Computed values

Sb(W) (site 1 of 3) in ordered W0.75Mo0.25S1.25Te0.75 [P3m1] (1 out of 9) was studied in r2SCAN+rVV10, where its substitution energy equals 4.5 eV.
Within PBEsol+SOC, a (010) thin film of Zr2O (~8 Å thick, outermost Zr replaced by Hf) is found to have a work function of 4.0 eV.
Within r2SCAN, Co4AlNiPt4 [Cmmm] is found to have a longitudinal speed of sound in a polycrystal of 4.883 km/s, a transverse speed of sound in a polycrystal of 2.605 km/s and an elastic Debye temperature of 367.6 K.
In experiments on AgAlS2 (chalcopyrite, I-42d), the refractive index is 2.3. silver aluminum disulfide [Fdd2] was studied in HSE06+BSE, where its refractive index at 589 nm with excitons equals 2.526.
Within PBEsol, a (110)-oriented Cu7Ag2 surface [Immm] (thickness t = 8.4 Å) is found to have a surface energy of 1.4 J/m².
A 2D sheet of tellurium(VI) oxide [C2/m] (2 ML) was studied in GW (G₀W₀@PBEsol), where its computed smallest direct gap equals 5.892 eV.
Within r2SCAN+rVV10, P(S) in Al2SSe2 [I4_1md] (1 out of 6) is found to have a substitution energy of 2.6 eV.
Within r2SCAN, a (111)-oriented PtMn3 surface [Pm-3m] (thickness t = 6.2 Å) (remark: doubtful) is found to have a net moment of 2.9 μB per atom.